{"formula": "CoNi2", "sg": "Immm", "case": "(001) surface, 14.7 Å film", "xc": "HSE06", "remark": "doubtful: it includes the strain energy of another functional's geometry", "γ_surf [J m⁻²]": 2.00}